compound & system & functional & remark & electron affinity [eV] \\
\hline
Bi$_{2}$Se$_{2}$Te & freestanding sheet, +0.75% equibiaxial in-plane strain & GGA-PBE & - & 4.97 \\
ordered Cd$_{0.5}$Zn$_{0.5}$I$_{2}$ & freestanding sheet & PBEsol+D3(BJ) & - & 3.66 \\
GST124 & freestanding sheet & GGA-PBE & doubtful & 4.57 \\
ZnCdP2S6 & sheet & GGA-PBE & - & 4.16 \\